compound; space group; system; method; remark; surface energy σ [J m-2]
Re3Ir; I4/mmm, no. 139; (100)-oriented surface, slab thickness = 5.8 Å; DFT (PBE); doubtful: it includes the strain energy of another functional's geometry; 3.8
ordered Si0.5Ge0.5O2; P-42_1m, no. 113; (100)-oriented surface, slab thickness = 6.5 Å; r2SCAN meta-GGA; doubtful: it includes the strain energy of another functional's geometry; 1.3